First-principles data

Q: What does r2SCAN give for the Cl interstitial (Cl$_{i}$) in rhodium silicide (RhSi) (Pnma) (another low site, Cl takes a site of Si and pushes that atom out, Cl next to 6 Rh and 1 Si, host Si displaced off the lattice sites, 0.48 Å from the nearest ideal Si site)?
A: The closest Cl-Rh contact is 2.26 Å and the closest Cl-Si contact is 2.73 Å.